Within DFT (PBE), SiO2 (silica) [I-4] is found to have a cell length a of 8.823 angstrom, a unit-cell edge length c of 5.069 angstrom and a ρ of 2.023 g cm⁻³. Experimentally, SiO2 (amorphous, fused quartz glass) has a density of 2.2 g/cm³ (293 K).